## gaseous Fe(dmbd)(CO)2, name: dicarbonyl(2,3-dimethylbutadiene)iron
ωB97M-V//ωB97X-D3(BJ) results
remark: a ground state's spin is unsure; spin-contaminated
change in anion energy upon geometry optimization from the neutral structure: -0.38 eV

## MgO, H_O defect, N_defect = 1e20 cm^-3, charge state +1, free-carrier scattering omitted
PBEsol (partly with r2SCAN force constants) + T-matrix and Boltzmann transport results
remark: the same calculation in r2SCAN missed its lab check on dopants that give free carriers; the defect's scattering is probably a little low
mean defect scattering rate of 2 THz phonons: 0.42 ns⁻¹
mean defect scattering rate of 3 THz phonons: 2.0 ns⁻¹
mean defect scattering rate of 4 THz phonons: 5.4 ns⁻¹
mean defect scattering rate of 6 THz phonons: 18 ns⁻¹
mean defect scattering rate of 8 THz phonons: 57 ns⁻¹
mean defect scattering rate of 12 THz phonons: 100 ns⁻¹

## single gas-phase pair of neutral Y and Nb atoms, lowest electronic state identified
scalar-relativistic r2SCAN results
E(HOMO) at a distance of 0.8 Å: -5.42 eV
E(HOMO) at a distance of 0.9 Å: -5.71 eV
E(HOMO) at a distance of 1 Å: -4.83 eV
E(HOMO) at a distance of 1.1 Å: -5.28 eV
E(HOMO) at a distance of 1.2 Å: -3.96 eV
E(HOMO) at a distance of 1.3 Å: -4.17 eV

## F at the Ir(111)/TaN(0001) coincidence interface with Ta-terminated WC-type TaN, Γ = 1/1.02 atoms/nm², 16:13 interface supercell, twisted by 13.9°, TaN lattice strained 2.7% and 2.7%
RPBE results
remark: the same calculation in r2SCAN missed its lab check; an idealized interface, with no sites tried inside the TaN; the conductor would break within itself first
Rice-Wang change in work of separation per solute atom, solute on the TaN fracture surface (negative if embrittling): -2.91 eV

## amorphous Si36N22C28H54 (SiCN:H, [H] = 39 at.%), reaction Si-C + HF → Si-F + H-C of one molecule with one Si-C bond, at one 1.87 Å bond picked for a low transition state, with the attacked Si bonded to 4 C, and the leaving C to 1 H and 3 Si at angles of 85°, 104° and 123° to the bond, with the molecule beside it, before it reacts
r2SCAN+rVV10 results
remark: the glass is a bond-switching model
r(Si_attacked–C_leaving): 1.87 Å
Si–F distance (attacked atom to the molecule's F): 4.43 Å
d(F_molecule–H_transferred): 0.99 Å
interatomic distance between the departing C and the migrating H: 4.55 Å

## COOH* fragmentation step giving CO* + OH* on an Rh(211) slab
harmonic transition-state theory on RPBE//rev-vdW-DF2 results
lg(k_fwd/s⁻¹) at 200 °C: 9.0
lg(k_fwd/s⁻¹) at 300 °C: 9.8
lg(k_fwd/s⁻¹) at 400 °C: 10.4
log10 of the backward rate constant in site⁻¹ s⁻¹ at 300 °C and unit coverages: 0.6

## dissociative electron attachment to gas-phase WO2Br yielding Br⁻ and WO2
CCSD(T)//ωB97X-D3(BJ) results
remark: not checked against measurements; some of this molecule's thresholds have a large triples correction
reaction threshold energy from thermochemistry at 0 K: 0.86 eV

## OH-covered a-InGaZnO4 with 6.9 OH nm⁻², reaction O-ZnEt* + H2O → O-Zn(OH)* + C2H6 (co-reactant's ligand exchange; following O-H* + ZnEt2 → O-ZnEt* + C2H6; the grafted Zn is bonded to two O of the surface), lateral cell area of 1.16 nm²
HSE06-D3(BJ)//r2SCAN+rVV10 results
remark: not checked against measurements; one patch of a glass that a learned potential made
adsorption energy prior to reaction, negative for binding: -0.90 eV
reaction energy from separated reactants to separated products: -0.13 eV
reaction energy at the most stable site found, from separated reactants to separated products: -1.01 eV
ΔE_rxn from the separated reactants to the adsorbed products, prior to desorption: -0.51 eV
energy needed to release the adsorbed product into the gas phase: 0.38 eV

## clean Ge(100)-p(2×2) with buckled dimers, surface Ge atom (bonded to 3 Ge, and to O of the adsorbate; 0.6 Å below the adsorbate-free surface's top heavy atom) beside intact adsorbed HCOOH, adsorption density 0.78 nm⁻²
r2SCAN on r2SCAN+rVV10 geometries results
Ge Bader charge (ground state): 0.30 e
final-state partial charge on Ge from Bader analysis, including the charge of the core hole: 0.11 e

## protonolysis reaction SiH3N(CH3)2(g) + N2H4(g) → SiH3NHNH2(g) + HN(CH3)2(g)
transition-state theory with Eckart tunneling on PBE0-D3(BJ)//ωB97X-D3(BJ) results
remark: the same calculation in ωB97M-V missed its lab check on rates
log10 k at 100 °C (high-pressure limit, k in cm³ molecule⁻¹ s⁻¹): -26.4
log10 k at 200 °C (high-pressure limit, k in cm³ molecule⁻¹ s⁻¹): -24.1
log10 k at 300 °C (high-pressure limit, k in cm³ molecule⁻¹ s⁻¹): -22.5
log10 k at 400 °C (high-pressure limit, k in cm³ molecule⁻¹ s⁻¹): -21.3

## SiO2 (amorphous, densified), one NH3 molecule, single-cell bottleneck in a ring containing 6 silicon and 6 oxygen atoms, center-to-nearest-atom distance 2.05 Å in the pristine glass, closest approach 1.70 Å between H and O
r2SCAN+rVV10 results
remark: the glass is a bond-switching model; a lower path may be missing
distance covered in the barrier-crossing hop: 3.4 Å
Δr_max of the glass atoms (initial to final state of the jump): 0.6 Å
single-jump E_a from the less stable side (coarser settings): 1.00 eV
E_m of that single hop from its lower-energy site (coarser settings): 1.20 eV

## Cl-terminated Si(100)-(2×1) (one Cl per dimer atom), etch step (*Si)2(*SiCl)SnCl + HCl(g) → (*Si)(*SiCl)SnCl2 + *SiH (HCl breaking the Sn-Si back bond; Sn in place of the reacting Si atom), 1.18 nm² slab model
r2SCAN+rVV10 results
change Δp in the outward component of the cell's electric dipole moment from the starting surface to the activated complex: -0.07 e Å
Hirshfeld charge on the reacting Si atom at the transition state: -0.04 e
Hirshfeld charge on the reacting Sn atom at the transition state: 0.29 e
Hirshfeld charge on the reacting Cl atom at the transition state: -0.07 e
Hirshfeld charge on the reacting H atom at the transition state: -0.01 e
change in outward dipole moment per cell from the initial surface to the adsorbed products: -0.10 e Å

## the reaction SiH2Cl* → SiH2* + Cl* on Si-terminated CoSi2(111)
r2SCAN+rVV10//rev-vdW-DF2 results
remark: not checked against measurements
reaction energy for separately adsorbed reactants and products: -0.18 eV

## hydroxylated wz-ZnO(0001) (5.6 μ-OH nm⁻²), O atom (in HOZn; bonded to H and Zn, and to Zn of the surface; accepting an H bond from O) of the adsorbed product of the step O-ZnEt* + H2O → O-Zn(OH)* + C2H6 (earlier: ZnEt2 binds at O-H and loses Et as C2H6), adsorption density 0.92 nm⁻²
HSE06 ΔSCF on r2SCAN+rVV10 geometries results
remark: its lab check passed, but had no case like this; the slab has an unscreened polarization field; the slab's own field lowers the top's lines by roughly 0.2 eV against the substrate's; the product may have lower forms
BE(O 1s) relative to E_vac of the surface prior to adsorption (single-line experimental calibration): 534.51 eV
E_B(O 1s) − E_B(substrate O 1s): 1.39 eV

## PdBi (P63/mmc, no. 194)
r²SCAN results
remark: not checked against measurements
λ_ep: 0.463
transport electron-phonon coupling constant λ_tr along a: 0.463
c-axis transport electron–phonon coupling constant: 0.497
ω_ln (log-averaged phonon frequency): 7.81 meV

## single As-for-Ti substitution 1.0 Å under the terminating Si plane of C54 TiSi2(111), axis convention a < b < c, As relaxes away from the substitutional site
rev-vdW-DF2 results
remark: this method missed its lab check on pure metals; the clean surface is partly reconstructed
energy change on replacing one titanium atom with arsenic drawn from gaseous AsH3 less 3/2 H2, the removed atom going to solid titanium: 1.20 eV
E_seg (vs. equivalent site 4.7 Å deep, negative when this site is preferred): -2.21 eV